First-principles data

| Formula | Space group | System | Method | Remark | Result | lab value |
|---|---|---|---|---|---|---|
| FrLi₂AgS₂ (francium lithium silver sulfide) | No. 12 | - | WC | - | directionally averaged hole effective mass (harmonic mean) 1.872 m₀ | - |
| CuAl2-type CuIn₂ | No. 140 | - | r²SCAN | - | density of electronic states g(E) within roughly 0.4 eV on either side of the Fermi level 0.326 states/eV per atom | - |
| BaSi2 | P6/mmm | (10-11) surface, 11.6 Å film | HSE06 | - | calculated bandgap energy 0.0 eV | bulk BaSi2 (orthorhombic, BaSi2 type, Pnma): band gap = 1.3 eV (300 K, indirect; one of two listed values) |
| LiVTiSe4 | Cm | - | HSE06 | - | net magnetic moment μ 0.3 μB per atom | - |
| Ti-Fe-Pt compound Ti₂Fe₃Pt₄ | No. 12 | (001) surface plane, t_film = 7.7 Å | r²SCAN | doubtful | density of electronic states g(E) within roughly 0.2 eV on either side of the Fermi level 0.765 states/eV per atom; spin polarisation near the Fermi level -36.91 %; largest single-site spin moment (m_max) 3.344 μ_B | - |
| Mg9LaGa3 | P-1 | Pb substituting for Mg (12-fold site), 1 in 18 | HSE06 | - | density of electronic states g(E) within roughly 0.4 eV on either side of the Fermi level 0.351 states/eV per atom | - |
| InB4Sb5 | Cm | - | r2SCAN+SOC | - | density of electronic states g(E) within roughly 0.4 eV on either side of the Fermi level 0.088 states/eV per atom | - |
| Mg₂Ge₂S₃Te₃ | No. 8 | - | MACE-MPA-0 (machine-learned potential) | doubtful: it relaxed to a cell whose proportions differ from the given one's by over 8% | heat of formation -0.4 eV per atom | - |
| CaMgNi2In4 | Amm2 | (010) surface, 4.2 Å film | r²SCAN | - | mean distance to the closest neighbouring atom 2.567 Å; vertical distance between the film's topmost and bottommost nuclei 2.962 Å; min. internuclear distance 2.527 Å | - |
| ZnInAsTe(112̄0) surface | No. 160 | t_film = 8.6 Å | LDA | doubtful: it includes the strain energy of another functional's geometry | E_surf 0.6 J/m^2 | - |
| La₂Ni₃AlGe₄ (lanthanum nickel aluminum germanide) | No. 21 | Si substitutional on Ge (Si_Ge) (site 1 of 3), 1 out of 12 | r²SCAN | - | cell length a 5.880 Å; unit-cell edge length b 5.881 Å; cell length c 10.17 Å; average distance from the impurity site to the 4 nearest atoms 2.348 Å; relative change in volume per atom -0.511 % | - |
| Ru-Ni-Cu-Al compound RuNiCu₄Al₆ | No. 99 | - | PBEsol | - | density of electronic states g(E) within roughly 0.4 eV on either side of the Fermi level 0.257 states/eV per atom | - |